Computed values

AuCoO2 (space group No. 194), neutral H at an interstitial site, 32-site supercell, all Δμ = 0 relative to the elemental phases
functional: HSE06
remark: doubtful: it includes the strain energy of another functional's geometry
ΔEf: 1.50 eV

GaIn2N6Sc3 (space group No. 164), neutral O at an interstitial site, 36-site supercell, all Δμ = 0 relative to the elemental phases
functional: HSE06
remark: doubtful: it includes the strain energy of another functional's geometry
ΔEf: 0.04 eV

S3Sr, slab model of the (100) surface, ≈13 Å thick, S → Se substitution at the outermost S sites
functional: r²SCAN
E_vac − E_VBM: 5.55 eV

ordered Ni3Si0.5Ge0.5 (space group No. 225)
functional: TM
volume per atom: 10.7 Å3/atom

ordered Ba0.5Sr1.5SnO4 (space group No. 38)
functional: PBEsol
remark: doubtful: the cell and its end members may not have kept one structure
Ba2SnO4–Sr2SnO4 mixing energy (I4/mmm endmembers as reference): 7.018 meV atom⁻¹

Pb7S5Se2(010) surface (space group No. 2), t_film = 8.5 Å
functional: r²SCAN
computed VBM–CBM gap: 0.83 eV

Pd2Zn2Zr (space group No. 127)
functional: MACE-MPA-0 (machine-learned potential)
elastic stiffness c44: 49.06 GPa
ν_VRH: 0.349
polycrystalline longitudinal sound velocity: 4.563 km/s
speed of sound (shear waves, polycrystal): 2.196 km/s
Debye temperature derived from elastic moduli: 291.4 K

Ag4Cu (space group No. 47)
functional: SevenNet-l3i5 (machine-learned potential)
volume per atom: 16.9 Å3/atom

Al8CoHf2 (space group No. 123), Hf-site Zr, 1/8 substitution
functional: LDA
remark: doubtful: it includes the strain energy of another functional's geometry
substitution energy E_sub: -0.39 eV

Al4Co2CuNi (space group No. 38), neutral N at an interstitial site, 32 atoms/cell
functional: HSE06
DOS within ~0.4 eV of EF: 0.297 states/eV per atom

SrMg2PtGe (space group I4mm), (100) surface, 6.6 Å film
functional: optB86b-vdW
remark: doubtful: it includes the strain energy of another functional's geometry
surface energy: 1.15 J m-2

CoH6LiNa2 (space group No. 164)
functional: HSE06
computed minimum direct energy gap: 4.272 eV

NpOs2Si2(100) surface (space group No. 139), t_film = 6.2 Å
functional: HSE06
DOS within ~0.2 eV of EF: 0.389 states/eV per atom
spin polarization P close to the Fermi level: 21.08 %
largest single-site spin moment (m_max): 3.905 μB

Ba2CdAsBi (space group Cmc21), (110) surface, 9.1 Å film
functional: HISS
computed minimum direct energy gap: 1.068 eV

AlNi4U (space group No. 216), Al-site In, 1/4 substitution
functional: r²SCAN
substitution energy E_sub: 0.65 eV

AgTi2 (space group No. 10)
functional: LDA
remark: doubtful
total magnetic moment per atom: 0.00 μB per atom

ordered Sn0.4Ge0.6 (space group No. 80), neutral Ge interstitial, 30-atom supercell, Sn-rich conditions
functional: optPBE-vdW
remark: doubtful: it includes the strain energy of another functional's geometry
ΔEf: 2.83 eV

AsS2Sc4 (space group No. 63)
functional: MACE-MPA-0 (machine-learned potential)
volume per atom: 19.3 Å3/atom

Ta3Ir5 (space group Cmmm), Ag substituting for Ir (site 1 of 3), 1 in 20
functional: PET-OMat-S (machine-learned potential)
substitution energy E_sub: 1.88 eV

ordered Sn0.5Ge0.25Si0.25 (space group No. 122), neutral Ge vacancy, 32-site supercell, all Δμ = 0 relative to the elemental phases
functional: MS1
remark: doubtful: it includes the strain energy of another functional's geometry
ΔEf: 1.97 eV

LaY3Hf3 (space group Amm2)
functional: MS0
volume per atom: 27.7 Å3/atom

cubic perovskite BaNbO3 (space group Pm-3m), Cd substituting for Nb, 1 in 8
functional: AM05
DOS within ~0.4 eV of EF: 0.280 states/eV per atom

ordered Cd0.75Hg0.25Se(010) surface (space group No. 31), t_film = 14.9 Å
functional: r²SCAN
surface energy: 0.25 J m-2

CuPd2Pt3 (space group No. 164)
functional: MACE-MPA-0 (machine-learned potential)
volume per atom: 15.0 Å3/atom